DFT results

crystal & space group & case & functional & remark & calculated smallest direct gap [eV] & measured \\
\hline
TlLuS$_2$ & R-3m, no. 166 & - & PBE0@PBE & - & 3.850 & - \\
CdO & Fm-3m, no. 225 & +1.6% biaxial strain in (001), no Poisson relaxation & HISS & doubtful & 3.151 & unstrained CdO (Fm-3m): smallest direct gap 2.28 eV \\
MgLa2HfO6 & C2/m & - & HSE06 & - & 5.760 & - \\
Ge$_3$O$_4$ & Pbam, no. 55 & - & HSE06 & - & 2.369 & - \\
GaInP$_2$ & P3m1, no. 156 & - & HSE06 & - & 1.486 & Ga0.5In0.5P (alloy, F-43m): band gap 1.9 eV (298 K, direct, random alloy (disordered Ga/In)) \\
GaAg$_2$BSSe$_3$ & P1, no. 1 & - & PBEsol & - & 1.142 & - \\
Mg$_4$STe$_3$ & Cm, no. 8 & +2% biaxial strain in (001), no Poisson relaxation & PBEsol+D3(BJ) & - & 1.798 & - \\
Zn$_3$Cd$_2$S$_4$Se & I-4m2, no. 119 & - & LDA & - & 1.197 & - \\